First-principles data

According to HSE06 on r2SCAN geometries, a Zn atom (neighbours O at 1.92, 2.03 and 2.24 Å; H at 1.67 Å; nearest metal Zn at 2.88 Å; 1.67 Å from the defect) at an O vacancy holding one H (charge -1; as H on metal; the missing O was bonded to 2 In and 2 Zn; nearest metals In at 1.5 Å, In at 2.1 Å, Zn at 2.5 Å, Zn at 2.6 Å and Ga at 3.9 Å) in low-density non-crystalline InGaZnO4 (mass density 5.24 g/cm³) (remark: such values missed their lab check; a learned potential made the glass; metals trap two of the electrons, and in HSE06 such forms are almost never as stable as charge +1) has a ⁶⁷Zn C_Q of 24.7 MHz and an asymmetry parameter of the nuclear quadrupole interaction of 0.38.